Computed values

We ran HSE06 on TeMoO<sub>6</sub> (P4mm) and found that its calculated direct band gap is 2.461 eV.

When In<sub>2</sub>ZnF<sub>4</sub> (I4/mmm) is calculated with r2SCAN+rVV10, the calculated direct band gap is 2.893 eV.